Simulation summary

Task: estimate the r2SCAN result for WO2F (space group P3121).
Answer: contrast of the reflectance between polarisations at 555 nm 25 points

Q: What does r2SCAN give for monoclinic Ti7O9N2 (space group C2/m)?
A: The contrast of the reflectance between polarisations at 555 nm is 30 points.

Q: What does r2SCAN give for hexagonal MgTaN2 (space group P6_3/mmc)?
A: The contrast of the reflectance between polarisations at 555 nm is 1 points.

Task: estimate the r2SCAN result for monoclinic MgTi2Ta2N6 (space group C2).
Answer: contrast of the reflectance between polarisations at 555 nm 9 points

Q: What does r2SCAN give for orthorhombic Mo3O7F2 (space group Ama2)?
A: The contrast of the reflectance between polarisations at 555 nm is 13 points.

Q: What does r²SCAN+rVV10 give for Ba2PbInO6 (space group C2/m)?
A: The contrast of the reflectance between polarisations at 555 nm is 3 points.

Q: What does r2SCAN give for ScTiN2 (space group Fd-3m)?
A: The contrast of the reflectance between polarisations at 555 nm is 0 points.

Q: What does r2SCAN give for MoO2F (space group Imma)?
A: The contrast of the reflectance between polarisations at 555 nm is 65 points.